Simulation summary

MgZrB2O6 (R-3) by HSE06 hybrid DFT => calculated direct band gap 6.17 eV